DFT results

- diamond(100)-(2×1), with one H on each dimer atom, band of the C-H stretch of CH bonded to three C (mixed with the motion of the slab's own bonds; 16 modes per cell), lateral cell size 1.0 nm²: DFT-PBEsol average length of the bonds undergoing the stretching vibration 1.106 Å